Calculated properties

Calculations on Rb$_{2}$MnSe$_{2}$ (space group Ibam) with HSE06 hybrid DFT yield a total magnetic moment per atom of 0.0 μ_B/atom.

Calculations on YNi$_{2}$Al$_{3}$ (space group P6/mmm) with r2SCAN meta-GGA yield a total magnetic moment per atom of 0.0 μ_B/atom.

Calculations on Dion–Jacobson layered perovskite CsLaTa$_{2}$O$_{7}$ with r2SCAN meta-GGA yield a total magnetic moment per atom of 0.0 μ_B/atom.

Calculations on HfAsTe (space group Immm) with r2SCAN meta-GGA yield a total magnetic moment per atom of 0.0 μ_B/atom.

Calculations on RaHfF6 (space group R-3) with PBE0 yield a total magnetic moment per atom of 0.0 μ_B/atom.

Calculations on Tl$_{4}$SnS$_{4}$ (space group P2$_{1}$) with r2SCAN meta-GGA yield a total magnetic moment per atom of 0.0 μ_B/atom.

Calculations on lanthanum scandium tantalum nitride (LaScTa₂N₅) (space group Cmcm) with DFT (PBE) yield a total magnetic moment per atom of 0.0 μ_B/atom.

With DFT (PBE), we obtain for CePt$_{2}$SiP (space group P4/nmm) a total magnetic moment per atom of 0.0 μ_B/atom.

With r2SCAN meta-GGA, we obtain for Sr$_{4}$Ti$_{2}$Ge$_{3}$O$_{10}$ (space group C2/m) a total magnetic moment per atom of 0.0 μ_B/atom.

With r2SCAN meta-GGA, we obtain for YMnAsO (space group P4/nmm) a total magnetic moment per atom of 0.0 μ_B/atom.

Calculations on TlSiTe$_{2}$ (space group I$\bar{4}$2m) with r2SCAN meta-GGA yield a total magnetic moment per atom of 0.0 μ_B/atom.

With r2SCAN+rVV10, we obtain for Sb$_{2}$C$_{6}$AsF$_{9}$ (space group Pm) a total magnetic moment per atom of 0.0 μ_B/atom.